First-principles data

VReS4 (vanadium rhenium sulfide), free-standing 2D crystal, -2% equibiaxial in-plane strain by r2SCAN meta-GGA → E(ε) − E(0) 13.10 meV atom⁻¹, average in-plane stress σ_2D (+ tensile, − compressive) -3.749 N/m
V6SnSb (vanadium tin antimonide) [Pm-3], under biaxial strain of -2% in the (110) plane by PET-OMat-S (machine-learned potential) → E(ε) − E(0) 8.361 meV atom⁻¹, ⟨σ_∥⟩ (tension positive) -4.631 GPa
cubic double perovskite Sr2CrReO6, under biaxial strain of +1.2% in the (110) plane by SevenNet-0 (machine-learned potential) → E(ε) − E(0) 1.687 meV atom⁻¹, ⟨σ_∥⟩ (tension positive) 1.912 GPa
GeSi2O6 [C222], +1.6% uniaxial strain along [001], other dimensions held by rigid-ion Morse (force field) → E(ε) − E(0) 2.114 meV atom⁻¹, axial stress under uniaxial loading (tensile positive) 2.838 GPa
W5Mo2 [Fmmm], +1.2% uniaxial strain along [010] by EAM (force field) → E(ε) − E(0) 2.688 meV atom⁻¹, axial stress under uniaxial loading (tensile positive) 4.549 GPa
cubic SrTiO3 [Pm-3m], (001) plane strained biaxially by +1.6%, remaining dimensions unchanged by rigid-ion Morse (force field) → E(ε) − E(0) 6.939 meV atom⁻¹, ⟨σ_∥⟩ (tension positive) 5.507 GPa
GeSi3 [Pmc21], +6.75% shear strain between [001] and [100] by Tersoff (force field) → E(ε) − E(0) 14.02 meV atom⁻¹, shear stress 3.186 GPa
In2AlAs2Sb [Imm2], +1.5% shear, axes [010] and [001] by DFT (PBE) → E(ε) − E(0) 0.690 meV atom⁻¹, shear stress 0.511 GPa
ordered Ba0.5Sr0.5ZrO3 [Pmm2], -1.5% uniaxial strain parallel to [001] by rigid-ion Morse (force field) (remark: doubtful) → E(ε) − E(0) 3.958 meV atom⁻¹, axial stress under uniaxial loading (tensile positive) -5.947 GPa
ordered CoGe0.125Si0.875 [R3], +5.4% shear, axes [0001] and [1-100] by GFN1-xTB (tight binding) → E(ε) − E(0) 8.347 meV atom⁻¹, shear stress 4.271 GPa
TiPtSe2Te2, free-standing 2D crystal, +1% uniaxial strain along the shortest lattice vector by PET-OMAD-S (machine-learned potential) → E(ε) − E(0) 0.521 meV atom⁻¹, in-plane uniaxial stress (+ tensile, − compressive) 0.456 N/m
TaNbO5 (tantalum niobium oxide) [Pm], +2% uniaxial deformation along [100], cell otherwise fixed by PET-MAD-S 1.6 (machine-learned potential) → E(ε) − E(0) 4.341 meV atom⁻¹, axial stress under uniaxial loading (tensile positive) 4.758 GPa
Zn2As2O7 [C2/m], under biaxial strain of +1.5% in the (100) plane by DFT (PBE) → E(ε) − E(0) 2.891 meV atom⁻¹, ⟨σ_∥⟩ (tension positive) 2.606 GPa
WS2 (tungsten sulfide) [P63/mmc], +2% uniaxial strain parallel to [11-20] by DFT (PBEsol) (remark: doubtful: it includes the strain energy of another functional's geometry) → E(ε) − E(0) 6.024 meV atom⁻¹
ordered Hf0.5Zr0.5GeO4 [I-4], under biaxial strain of -3% in the (001) plane by MACE-MPA-0 (machine-learned potential) → E(ε) − E(0) 26.35 meV atom⁻¹, ⟨σ_∥⟩ (tension positive) -13.30 GPa
Ga3PAs2 [Cm], +2.4% uniaxial strain parallel to [001] by GFN1-xTB (tight binding) → E(ε) − E(0) 3.129 meV atom⁻¹, axial stress under uniaxial loading (tensile positive) 1.804 GPa
MnSe (manganese selenide) [R-3m], under biaxial strain of -1% in the (0001) plane by PBEsol+U (remark: doubtful: it includes the strain energy of another functional's geometry) → E(ε) − E(0) 4.037 meV atom⁻¹
TiCo6Ge6 (titanium cobalt germanide) [P6/mmm], under biaxial strain of -4.5% in the (0001) plane by DFT (PBEsol) (remark: doubtful) → E(ε) − E(0) 68.89 meV atom⁻¹
Na2CuF4 [P21/c], -1.5% biaxial strain in the (100) plane by PET-OMat-S (machine-learned potential) → E(ε) − E(0) 1.533 meV atom⁻¹, ⟨σ_∥⟩ (tension positive) -1.281 GPa
β-Si3N4, +2.25% uniaxial deformation along [0001], cell otherwise fixed by DFT (PBE) → E(ε) − E(0) 8.333 meV atom⁻¹, axial stress under uniaxial loading (tensile positive) 11.06 GPa
WSeTe [P63mc], under biaxial strain of -0.75% in the (0001) plane by PBE+D3(BJ) → E(ε) − E(0) 1.520 meV atom⁻¹, ⟨σ_∥⟩ (tension positive) -1.502 GPa
Mo3Se5S, free-standing 2D crystal, +0.75% equibiaxial in-plane strain by PW91 → E(ε) − E(0) 1.329 meV atom⁻¹, average in-plane stress σ_2D (+ tensile, − compressive) 0.997 N/m
Cu2O [Pn-3m], +1% biaxial strain in the (111) plane by r2SCAN meta-GGA (remark: doubtful: it includes the strain energy of another functional's geometry) → E(ε) − E(0) 1.155 meV atom⁻¹
ordered Mg0.5Zn0.5O [R3m], under biaxial strain of +1.2% in the (0001) plane by r2SCAN+D3(BJ)-ATM → E(ε) − E(0) 2.796 meV atom⁻¹, ⟨σ_∥⟩ (tension positive) 3.151 GPa